Computed values

formula & system & functional & remark & overall free-energy barrier ΔG‡ (25 °C, largest climb from the reactants or any earlier minimum) [kJ/mol] & log10 of the reaction rate per bond in 1/s from the Eyring equation at 25 °C with 1 M etchant \\
\hline
the aqueous cleavage of the W-O bond of WO2(OH)-OWO2OH (a cluster model of WO3) by OH⁻ & 4 further explicit waters, etchant at 1 mol/L, hydrolysis & ωB97M-V/C-PCM//B3LYP-D4 & this method missed its lab check; the metal has fewer neighbors than in many solids, so may react far more easily than its film; the metal may hold too few waters; ωB97M-V's barriers on metals are below measured ones; forms with a further bridge, which can be much lower, were left out & 59.8 & 2.3 \\